Relaxed structures from a DFT study of S on O's site next to interstitial H in SiO2 (P3221)

They can include metastable forms and reference structures, such as a clean host or a free molecule. Learned potentials proposed many of the starting structures, and made any amorphous part.

A periodic cell (HO95SSi48, charge +1), relaxed in HSE06:
145
Lattice="-12.4556 4.3147 0 -2.4911 -12.9442 0 7.4733 4.3147 10.9336" pbc="T T T"
Si -6.149 -2.061 0.039
Si -11.15 -2.027 0.025
Si -1.247 -2.044 0.039
O -12.263 2.726 0.621
O -4.762 -10.426 0.666
O -12.233 -6.106 0.678
O -7.267 -6.117 0.716
O -2.268 -6.147 0.669
O -9.729 -1.769 0.747
O -4.7 -1.837 0.71
O -7.285 2.491 0.758
O -9.751 -6.925 1.038
O -4.767 1.789 1.034
O -2.275 -11.151 1.084
O -4.765 -6.835 1.099
O -9.808 1.82 1.077
O -2.198 -2.591 1.23
O -12.215 -2.484 1.155
O -7.212 -2.46 1.192
Si -11.232 2.172 1.719
Si -3.7 -10.888 1.788
Si -11.158 -6.628 1.757
Si -6.184 -6.584 1.816
Si -1.22 -6.607 1.795
Si -6.155 2.032 1.81
Si -3.659 -2.284 1.861
Si -8.655 -2.228 1.854
O 0.556 -3.518 2.282
O -11.688 -7.975 2.462
O -6.652 -7.953 2.519
O -1.671 -7.962 2.52
O -6.59 0.647 2.527
O -1.703 0.701 2.506
O -9.144 -3.581 2.573
O -4.158 -3.644 2.558
O -3.568 -9.733 2.906
O -10.96 -5.486 2.877
O -6.048 -5.431 2.937
O -1.149 -5.437 2.941
O -5.994 3.163 2.944
O -3.546 -1.111 2.964
O 1.403 -1.133 2.956
O -8.563 -1.047 2.983
Si -0.351 -4.157 3.424
Si -7.57 -8.654 3.642
Si -2.625 -8.652 3.629
Si -10.055 -4.397 3.616
Si -2.624 0.024 3.642
Si -10.097 4.305 3.621
Si -5.107 -4.343 3.657
Si -7.521 0.007 3.668
H -10.206 -0.569 3.865
O -8.537 -7.57 4.337
O -3.546 -7.537 4.333
O -1.203 -3.165 4.325
O 1.415 1.081 4.329
O -11.082 -3.365 4.352
O -6.036 -3.234 4.364
O -8.438 1.129 4.376
O -3.567 1.116 4.353
O -1.699 -9.349 4.749
O -9.127 -5.054 4.749
O -9.125 3.637 4.719
O -4.18 -5.035 4.779
S 1.291 -4.651 4.801
O -6.65 -0.735 4.795
O -1.667 -0.634 4.77
O -4.137 3.635 4.774
Si 1.291 2.235 5.449
Si -8.653 -6.423 5.462
Si -3.691 -6.404 5.467
Si -6.105 -2.085 5.488
Si -1.2 -1.995 5.473
Si -8.603 2.315 5.469
Si -3.665 2.268 5.481
Si 1.388 -6.682 5.588
O -4.662 -1.79 6.133
O 0.279 -1.821 6.082
O 2.733 2.504 6.113
O -7.231 -6.154 6.162
O -2.263 -6.127 6.172
O -9.634 -2.208 6.244
O -2.232 2.509 6.175
O -7.194 2.602 6.182
O -4.742 -6.887 6.587
O 0.194 -6.877 6.597
O -2.195 -2.46 6.644
O 2.777 -2.457 6.583
O -4.727 1.823 6.612
O 0.251 1.774 6.593
O -7.241 6.082 6.577
O -7.091 -2.57 6.672
Si -6.162 -6.59 7.288
Si -1.229 -6.573 7.318
Si -3.647 -2.23 7.31
Si 1.329 -2.219 7.252
Si -1.174 2.041 7.299
Si -6.152 2.095 7.309
Si 3.79 2.085 7.257
Si -8.508 -2.398 7.397
O 0.853 -3.599 7.942
O -1.69 -7.924 8.039
O -4.133 -3.603 7.991
O -6.671 0.724 7.975
O -1.672 0.683 8.007
O 3.288 0.774 8.04
O -4.165 5.016 8.031
O -8.91 -3.716 8.214
O 3.926 3.329 8.273
O -6.011 -5.406 8.368
O -1.03 -5.382 8.375
O 3.942 -5.42 8.352
O -3.569 -1.074 8.431
O 1.413 -1.049 8.354
O -1.034 3.186 8.427
O -6.031 3.223 8.455
Si 2.351 -8.615 9.133
Si -5.079 -4.311 9.089
Si -0.094 -4.267 9.07
Si -7.594 0.003 9.083
Si -2.619 0.022 9.134
Si 2.353 0.021 9.114
Si -5.101 4.338 9.15
Si -0.116 4.29 9.148
O 1.424 -7.424 9.694
O -1.034 -3.144 9.729
O -6.03 -3.222 9.797
O 3.893 -3.243 9.795
O -3.542 1.144 9.834
O -6.042 5.447 9.85
O 1.401 1.073 9.878
O -1.067 5.377 9.856
O -4.142 -5.018 10.198
O 0.813 -4.941 10.218
O -6.659 -0.698 10.193
O 3.299 -0.716 10.191
O -1.703 -0.666 10.27
O 0.848 3.612 10.25
O -4.167 3.659 10.277
O 5.526 3.573 10.365
Si 1.291 -6.331 10.878
Si -6.181 -2.061 10.906
Si -1.198 -2.056 10.908
Si 3.769 -2.079 10.904
Si -1.208 6.565 10.932

A periodic cell (HO95SSi48, charge -1), relaxed in HSE06:
145
Lattice="-12.4556 4.3147 0 -2.4911 -12.9442 0 7.4733 4.3147 10.9336" pbc="T T T"
Si -6.166 -10.708 0.008
Si -3.675 -6.392 0.01
Si -8.67 -6.333 0.04
Si -6.17 -2.086 0.028
Si -8.723 2.214 0.084
O -4.754 -10.408 0.729
O -12.242 -6.148 0.654
O -2.268 -6.135 0.746
O -9.689 -1.823 0.7
O -4.741 -1.748 0.688
O -12.198 2.517 0.715
O -7.244 2.462 0.679
O -7.277 -6.024 0.781
O -2.268 -11.206 1.061
O -9.76 -6.842 1.122
O -4.783 -6.823 1.097
O -12.203 -2.473 1.087
O -2.252 -2.483 1.062
O -4.747 1.789 1.132
O -7.188 -2.593 1.168
O -9.715 1.898 1.314
Si -3.665 -10.909 1.801
Si -11.195 -6.566 1.806
Si -1.157 -6.575 1.835
Si -6.185 -6.549 1.838
Si -8.628 -2.298 1.826
Si -3.667 -2.233 1.785
Si -6.18 2.042 1.814
Si -11.193 2.106 1.905
O -1.585 -7.97 2.518
O -6.667 -7.927 2.518
O -9.097 -3.69 2.479
O -4.18 -3.603 2.46
O -1.66 0.68 2.525
O -11.707 -7.899 2.556
O 0.778 -3.579 2.586
O -6.65 0.691 2.555
O -3.48 -9.759 2.907
O -11.074 -5.374 2.882
O -8.498 -1.131 2.935
O -3.525 -1.11 2.934
O -6.065 3.227 2.906
O -6.031 -5.408 2.961
O -1.035 -5.424 2.954
O 1.315 -1.028 3.005
Si -7.61 -8.628 3.621
Si -2.583 -8.622 3.609
Si -10.11 -4.288 3.587
Si -5.094 -4.274 3.609
Si -2.59 -0.01 3.645
Si -0.123 -4.324 3.703
Si -7.591 -0.014 3.661
Si -10.141 4.354 3.686
O -3.588 -7.491 4.157
O -10.974 -3.079 4.17
O -8.543 -7.52 4.321
O -6.024 -3.171 4.322
O -3.528 1.095 4.347
O -1.097 -3.238 4.396
O -8.531 1.094 4.358
O 1.402 1.137 4.426
O -9.24 -5.014 4.739
O -4.14 -4.953 4.704
O -9.177 3.615 4.748
O -4.192 3.604 4.734
O -1.729 -9.294 4.797
O 0.842 -4.971 4.805
O -6.65 -0.681 4.791
O -1.664 -0.704 4.767
Si -3.707 -6.378 5.325
Si -8.722 -6.367 5.436
Si 1.371 -6.372 5.451
Si -1.184 -2.062 5.493
Si -6.14 -2.048 5.477
Si -8.672 2.262 5.462
Si -3.696 2.253 5.456
Si 1.259 2.309 5.531
O -2.266 -6.199 5.997
O -9.542 -1.806 5.966
O -7.322 -6.074 6.168
O -4.698 -1.797 6.152
O 0.253 -1.8 6.17
O -7.249 2.547 6.166
O -2.293 2.527 6.197
O 2.685 2.527 6.231
O -4.859 -6.889 6.34
O -7.291 6.066 6.532
O -7.15 -2.528 6.634
O -2.228 -2.479 6.647
O 2.738 -2.509 6.597
O -4.775 1.78 6.555
O 0.191 1.858 6.656
S 0.322 -7.191 6.97
Si -6.187 -6.591 7.19
Si -8.637 -2.253 7.219
Si -3.675 -2.259 7.312
Si 1.309 -2.264 7.3
Si -1.257 2.031 7.332
Si 3.784 2.048 7.302
Si -6.184 2.066 7.279
Si -1.894 -6.431 7.591
O -1.722 0.61 7.941
O -4.163 4.989 7.919
O -9.125 -3.598 7.963
O -4.147 -3.625 8.007
O 0.847 -3.617 8.017
O -6.676 0.709 7.986
O 3.308 0.67 7.99
O -1.942 -7.995 8.135
H -3.248 -6.079 8.102
O -5.98 -5.469 8.324
O 3.889 -5.388 8.328
O 1.431 -1.102 8.415
O -6.015 3.209 8.405
O -1.171 -5.264 8.475
O -3.602 -1.119 8.453
O 4.01 3.139 8.458
O -1.231 3.081 8.556
Si 2.415 -8.623 9.084
Si -5.074 -4.381 9.085
Si -0.107 -4.299 9.126
Si -7.612 -0.021 9.078
Si -2.638 -0.015 9.115
Si 2.389 -0.017 9.116
Si -5.059 4.319 9.08
Si -0.317 4.221 9.251
O -6.045 -3.292 9.779
O 3.936 -3.248 9.844
O -3.549 1.124 9.793
O 1.463 1.08 9.843
O -5.985 5.419 9.802
O 1.489 -7.601 9.905
O -0.959 -3.143 9.867
O -1.277 5.238 10.056
O 0.823 -5.045 10.218
O -6.673 -0.766 10.156
O 3.343 -0.717 10.212
O -4.105 3.643 10.193
O 5.907 3.641 10.168
O -4.217 -5.073 10.264
O -1.709 -0.668 10.258
O 0.708 3.558 10.306
Si -6.185 -2.122 10.873
Si -3.643 2.279 10.915
Si 6.325 2.278 10.9

A periodic cell (HO95SSi48, charge +1), relaxed in DD-r2SCAN (41.7% exact exchange):
145
Lattice="-12.2604 4.2471 0 -2.4521 -12.7414 0 7.3562 4.2471 10.7833" pbc="T T T"
Si -10.954 -1.963 0.029
Si -6.039 -2.001 0.034
Si -1.202 -1.975 0.038
Si -8.531 2.242 0.009
O -4.623 -10.255 0.62
O -2.179 -6.055 0.612
O -11.982 -6.011 0.63
O -12.016 2.69 0.589
O -7.09 -6.012 0.671
O -4.585 -1.796 0.669
O -9.523 -1.724 0.705
O -7.116 2.454 0.713
O -2.179 -10.975 1.119
O -9.537 -6.81 1.075
O -4.63 -6.735 1.127
O -9.602 1.782 1.113
O -4.63 1.774 1.065
O -2.12 -2.532 1.236
O -11.971 -2.43 1.183
O -7.053 -2.444 1.197
Si -10.963 -6.548 1.738
Si -11.036 2.118 1.706
Si -3.618 -10.734 1.77
Si -6.061 -6.5 1.797
Si -1.184 -6.515 1.769
Si -3.587 -2.257 1.833
Si -8.496 -2.215 1.828
Si -6.034 1.985 1.792
O 0.527 -3.49 2.223
O -11.523 -7.892 2.393
O -1.69 0.656 2.444
O -6.564 -7.864 2.454
O -1.656 -7.867 2.457
O -9.026 -3.564 2.495
O -4.099 -3.62 2.486
O -6.487 0.603 2.469
O -3.527 -9.613 2.909
O -10.816 -5.442 2.886
O -5.96 -5.381 2.939
O -1.171 -5.366 2.919
O -5.921 3.085 2.947
O 1.361 -1.151 2.96
O -8.419 -1.073 2.974
O -3.512 -1.12 2.958
Si -0.386 -4.082 3.369
Si -7.473 -8.511 3.6
Si -2.599 -8.509 3.586
Si -9.923 -4.326 3.57
Si -5.035 -4.268 3.609
Si -7.408 0.008 3.624
Si -2.608 0.034 3.596
Si -9.959 4.241 3.576
H -10.074 -0.513 3.82
O -3.507 -7.374 4.243
O -1.214 -3.061 4.237
O 1.377 1.109 4.241
O -8.424 -7.404 4.25
O -10.93 -3.271 4.269
O -5.95 -3.136 4.268
O -8.32 1.146 4.282
O -3.537 1.149 4.258
O -1.683 -9.154 4.727
O -9.001 -4.927 4.723
O -8.994 3.624 4.693
O -4.116 -4.905 4.754
S 1.244 -4.534 4.752
O -6.551 -0.677 4.78
O -1.67 -0.572 4.75
O -4.09 3.629 4.754
Si -8.495 -6.29 5.393
Si -3.604 -6.271 5.397
Si -5.987 -2.03 5.419
Si -1.173 -1.931 5.405
Si 1.292 2.229 5.382
Si -8.452 2.3 5.397
Si -3.592 2.262 5.411
Si 1.388 -6.552 5.512
O -7.058 -6.045 6.039
O -2.158 -6.027 6.048
O -4.539 -1.762 6.029
O 0.31 -1.771 5.974
O 2.744 2.472 6.003
O -9.423 -2.142 6.102
O -2.146 2.474 6.057
O -7.034 2.56 6.072
O -4.605 -6.763 6.541
O 2.77 -2.415 6.525
O 0.299 1.753 6.545
O -7.069 6.003 6.537
O 0.258 -6.774 6.571
O -6.929 -2.541 6.612
O -2.113 -2.423 6.594
O -4.602 1.797 6.564
Si -6.042 -6.501 7.19
Si -1.187 -6.494 7.226
Si -3.572 -2.218 7.222
Si 1.315 -2.201 7.155
Si -6.038 2.042 7.217
Si -1.139 1.991 7.204
Si 3.748 2.022 7.166
Si -8.359 -2.386 7.287
O 0.81 -3.582 7.792
O -6.577 0.672 7.838
O -1.684 -7.845 7.89
O -4.078 -3.588 7.86
O -1.663 0.635 7.867
O 3.224 0.691 7.87
O -4.117 4.9 7.878
O -8.821 -3.711 8.031
O 3.824 3.206 8.241
O -5.938 -5.357 8.301
O 3.874 -5.388 8.282
O -1.041 -5.339 8.312
O 1.363 -1.079 8.289
O -3.531 -1.094 8.359
O -5.959 3.141 8.378
O -1.046 3.101 8.355
Si -0.115 -4.2 8.95
Si 2.288 -8.486 9.013
Si -5.025 -4.238 8.976
Si -7.494 0.002 8.964
Si -2.596 0.024 9.017
Si 2.296 0.019 8.986
Si -0.143 4.23 9.026
Si -5.041 4.277 9.023
O 1.388 -7.275 9.538
O 3.804 -3.152 9.617
O -5.966 -3.12 9.623
O -1.034 -3.059 9.574
O 1.372 1.117 9.686
O -3.502 1.165 9.676
O -1.076 5.349 9.677
O -5.962 5.411 9.679
O -4.109 -4.887 10.12
O 0.797 -4.823 10.106
O 3.224 -0.661 10.098
O -6.574 -0.635 10.108
O -1.686 -0.616 10.168
O -4.113 3.648 10.167
O 0.803 3.607 10.158
O 5.457 3.581 10.26
Si 1.299 -6.206 10.732
Si -6.065 -2 10.763
Si -1.154 -1.999 10.766
Si 3.726 -2.026 10.752

A periodic cell (HO95SSi48, charge -1), relaxed in DD-r2SCAN (41.7% exact exchange):
145
Lattice="-12.2604 4.2471 0 -2.4521 -12.7414 0 7.3562 4.2471 10.7833" pbc="T T T"
Si -6.035 -10.503 0.022
Si -3.596 -6.272 0.021
Si -8.513 -6.216 0.033
Si -6.044 -2.025 0.022
Si -8.567 2.199 0.085
O -11.986 -6.051 0.596
O -9.479 -1.796 0.648
O -4.605 -1.715 0.64
O -7.079 2.419 0.631
O -4.605 -10.244 0.689
O -2.172 -6.042 0.703
O -7.097 -5.94 0.713
O -11.949 2.476 0.667
O -2.159 -11.026 1.111
O -9.548 -6.733 1.146
O -4.646 -6.726 1.137
O -2.158 -2.454 1.104
O -11.95 -2.438 1.111
O -7.015 -2.545 1.18
O -4.611 1.783 1.166
O -9.508 1.877 1.338
Si -3.575 -10.756 1.795
Si -10.996 -6.48 1.779
Si -6.069 -6.47 1.813
Si -1.109 -6.497 1.814
Si -8.466 -2.282 1.795
Si -3.59 -2.217 1.768
Si -6.062 1.995 1.791
Si -10.996 2.053 1.88
O -8.953 -3.672 2.406
O -4.142 -3.578 2.398
O -1.562 -7.891 2.453
O -11.54 -7.806 2.487
O -6.584 -7.839 2.454
O 0.758 -3.564 2.512
O -6.553 0.643 2.484
O -1.643 0.632 2.467
O -3.446 -9.636 2.922
O -5.971 -5.353 2.95
O -10.918 -5.313 2.87
O -8.38 -1.146 2.922
O -3.492 -1.123 2.932
O -6.003 3.147 2.906
O -1.03 -5.38 2.954
O 1.275 -1.047 2.997
Si -9.965 -4.209 3.528
Si -7.523 -8.485 3.577
Si -2.55 -8.483 3.568
Si -5.054 -4.199 3.558
Si -7.492 -0.008 3.607
Si -2.571 -0.004 3.603
Si -10.006 4.292 3.634
Si -0.135 -4.253 3.653
O -3.519 -7.318 4.069
O -10.8 -2.969 4.052
O -8.441 -7.353 4.225
O -5.97 -3.076 4.227
O -1.093 -3.143 4.299
O -8.42 1.119 4.258
O -3.493 1.126 4.255
O 1.349 1.16 4.326
O -9.122 -4.884 4.713
O -4.117 -4.831 4.679
O -1.662 -0.65 4.748
O -9.051 3.605 4.721
O -4.156 3.595 4.714
O -1.713 -9.106 4.777
O 0.819 -4.847 4.779
O -6.566 -0.622 4.762
Si -3.641 -6.245 5.255
Si 1.361 -6.253 5.362
Si -8.574 -6.232 5.363
Si -6.039 -1.988 5.402
Si -1.153 -2.007 5.423
Si -3.627 2.248 5.389
Si -8.521 2.252 5.384
Si 1.253 2.291 5.461
O -2.214 -6.05 5.921
O -9.369 -1.778 5.876
O -7.158 -5.961 6.04
O -4.585 -1.764 6.03
O -7.087 2.508 6.046
O 0.29 -1.766 6.062
O -2.212 2.499 6.086
O 2.692 2.463 6.113
O -4.746 -6.805 6.275
O 2.742 -2.47 6.538
O -4.653 1.751 6.51
O -7.117 5.98 6.492
O -7.005 -2.481 6.574
O -2.154 -2.453 6.587
O 0.231 1.821 6.603
S 0.328 -7.13 6.841
Si -6.083 -6.516 7.087
Si -8.495 -2.244 7.129
Si -3.61 -2.245 7.206
Si 1.306 -2.249 7.202
Si -6.077 2.008 7.184
Si -1.225 1.974 7.235
Si 3.745 1.991 7.213
Si -1.868 -6.346 7.493
O -8.985 -3.594 7.831
O -6.595 0.649 7.837
O -1.717 0.557 7.793
O -4.139 4.866 7.765
O -4.117 -3.604 7.855
O 0.819 -3.603 7.871
O 3.257 0.611 7.858
H -3.203 -5.97 8.003
O 0.48 4.831 7.972
O -5.905 -5.438 8.252
O 3.796 -5.347 8.259
O 1.398 -1.127 8.342
O -5.954 3.112 8.336
O -1.117 -5.273 8.437
O -3.569 -1.141 8.366
O 3.919 3.056 8.387
O -1.232 2.975 8.484
Si 2.353 -8.488 8.97
Si -5.019 -4.319 8.963
Si -0.104 -4.233 9.016
Si -7.519 -0.025 8.958
Si -2.62 -0.02 8.986
Si 2.338 -0.019 8.999
Si -5.01 4.246 8.956
Si -0.343 4.144 9.129
O -5.978 -3.217 9.622
O -3.515 1.137 9.623
O -5.916 5.367 9.638
O 1.448 -7.429 9.741
O 3.855 -3.154 9.675
O -0.975 -3.064 9.683
O 1.425 1.106 9.666
O -1.287 5.178 9.901
O -4.155 -4.957 10.15
O 0.83 -4.894 10.14
O -6.59 -0.722 10.058
O 3.271 -0.664 10.128
O -1.696 -0.623 10.144
O -4.054 3.622 10.081
O 5.786 3.62 10.082
O 0.695 3.548 10.193
Si -6.065 -2.071 10.731
Si -3.563 2.262 10.76
Si 6.243 2.257 10.761
